Crystal  Case  Method  Remark  Result
pristine monoclinic HfO2(-111)  one impact of a neutral 50 eV Ar atom, impact at θ_i = 30°, aimed 0.55 Å off Hf lying 1.2 Å below the top and 1.68 Å off O lying 0.6 Å below the top, slab held at 0 K, depths counted downward from the highest host atom, negative above it  r²SCAN molecular dynamics  one trajectory, not a mean  projectile kinetic energy at 0.8 fs 50.03 eV; projectile kinetic energy at 5 fs 50.04 eV; projectile kinetic energy at 9.2 fs 49.94 eV; projectile kinetic energy at 13.4 fs 49.04 eV; projectile kinetic energy at 17.7 fs 41.44 eV; projectile kinetic energy at 22.9 fs 7.63 eV
oxygen vacancy (V_O) close to the interface between amorphous ZrO2 and amorphous SiO2  site in the amorphous ZrO2 film, 4.0 Å off interface 2, CN = 3 (Zr)  HSE06  one site in one model; a nearby site is lower; a lower state of another sort isn't counted; a lower structure may be missing; this method missed its lab check  effective correlation energy U for defect charge q = +1 0.53 eV
α-cristobalite SiO2(101) with 4.9 single silanols per nm²  surface O atom (bonded to H and Si, and to Ga of the adsorbate; donating an H bond to O; 0.1 Å below the adsorbate-free surface's top heavy atom) beside the adsorbed product of the step O-GaMe2* + O3 → O-GaMe(OOOMe)* (earlier: GaMe3 binds at O-H and loses Me as CH4), coverage 0.61 per nm²  PBEsol ΔSCF on r²SCAN+rVV10 geometries  its lab check passed, but had no case like this; the product may have lower forms  O 1s BE (vs. E_vac of the adsorbate-free surface, one-point calibration to experiment) 539.31 eV; O 1s binding energy shift relative to the substrate peak 1.37 eV
aqueous-phase [Rh(C3H2O4)(H2O)4]+  octahedral, singlet, ligand bound by 2 carboxyl O; ligand, in any protonation state: malonate  ωB97M-V/SMD//B3LYP-D4 with no outer waters  -  Wiberg bond index (WBI) for Rh–O(carboxyl) 0.48; lowest Rh–OH2 Wiberg bond index 0.29; maximum Rh–OH₂ Wiberg bond index 0.35